DFT results

| formula | functional | valence-band edge of GaN above that of MoS₂ [eV] | conduction-band edge of GaN above that of MoS₂ [eV] |
|---|---|---|---|
| P63mc GaN(0001)B on P63/mmc MoS2(0001), fit 2 | r²SCAN+rVV10 with HSE06 band edges | 0.425 | 2.18 |